First-principles data

compound & symmetry & system & theory & remark & result \\
\hline
cubic NiSi$_{2}$ & Fm-3m & $\mathrm{Fe_{Ni}}$ & GGA-PBEsol & not checked against measurements & diagonal component of the isotropic elastic dipole tensor, P$_{11}$ = P$_{22}$ = P$_{33}$ (positive for lattice expansion) -4.7 eV \\
B2 RuAl & Pm-3m & Cu on Ru's site & RPBE & not checked against measurements & diagonal component of the isotropic elastic dipole tensor, P$_{11}$ = P$_{22}$ = P$_{33}$ (positive for lattice expansion) -0.4 eV \\
diamond cubic Si & Fd-3m & interstitial Ir, in its lowest form at each charge & DD-r2SCAN & - & triply degenerate eigenvalue of the elastic dipole tensor (q = -1, E$_{F}$ = E$_{v}$, > 0 for dilatation of the crystal) 5.1 eV \\
α-Al$_{2}$O$_{3}$ & - & $\mathrm{Mo_{i}}$, ground-state configuration in each charge state & DD-r2SCAN & not checked against measurements & isotropic elastic dipole in charge state 0 (positive for lattice expansion) 30.1 eV \\
body-centered cubic W & - & $\mathrm{Mn_{W}}$ & GGA-PBEsol & a doubtful electronic state; this method missed its lab check & diagonal component of the isotropic elastic dipole tensor, P$_{11}$ = P$_{22}$ = P$_{33}$ (positive for lattice expansion) -7.1 eV \\
face-centered cubic Pt & - & $\mathrm{Ga_{Pt}}$ & RPBE & the same calculation in PBEsol missed its lab check & diagonal component of the isotropic elastic dipole tensor, P$_{11}$ = P$_{22}$ = P$_{33}$ (positive for lattice expansion) -1.5 eV \\
MgO & Fm-3m & P on O's site, in its lowest form at each charge & HSE & not checked against measurements & triply degenerate eigenvalue of the elastic dipole tensor (q = -1, E$_{F}$ = E$_{v}$, > 0 for dilatation of the crystal) 25.8 eV \\
3C-SiC & F-43m & Cl on C's site, in its lowest form at each charge & r²SCAN & not checked against measurements & triply degenerate eigenvalue of the elastic dipole tensor (q = +2, E$_{F}$ = E$_{v}$, > 0 for dilatation of the crystal) 15.6 eV \\
Cu & Fm-3m & Zn on Cu's site & GGA-PBEsol & this method missed its lab check & diagonal component of the isotropic elastic dipole tensor, P$_{11}$ = P$_{22}$ = P$_{33}$ (positive for lattice expansion) 1.9 eV \\
face-centered cubic Rh & - & $\mathrm{Mn_{Rh}}$ & RPBE & the same calculation in PBEsol missed its lab check & diagonal component of the isotropic elastic dipole tensor, P$_{11}$ = P$_{22}$ = P$_{33}$ (positive for lattice expansion) -1.0 eV \\
rock-salt TiN & - & $\mathrm{v_{Ti}}$ & GGA-PBEsol & not checked against measurements & diagonal component of the isotropic elastic dipole tensor, P$_{11}$ = P$_{22}$ = P$_{33}$ (positive for lattice expansion) -5.8 eV \\
zinc-blende GaAs & F-43m & interstitial Li, in the lowest form on its migration path & r²SCAN & a rival form or path lies close; this method missed its lab check & triply degenerate eigenvalue of the elastic dipole tensor (q = +1, E$_{F}$ = E$_{v}$, > 0 for dilatation of the crystal) 4.3 eV \\